H loss from cyclo[C(CH2CH3)CH2CH2CH2CH2]* to the surface, giving cyclo[C(CH2CH3)CH2CH2CH2CH]* + H*, on Ru(10-15); harmonic transition-state theory on RPBE//rev-vdW-DF2; log10 of the forward rate constant in s⁻¹ at 200 °C 12.9; log10 of the forward rate constant in s⁻¹ at 300 °C 13.0; log10 of the forward rate constant in s⁻¹ at 400 °C 13.0; log10 of the site-normalized backward rate constant in s⁻¹ at unit coverages, 300 °C 6.4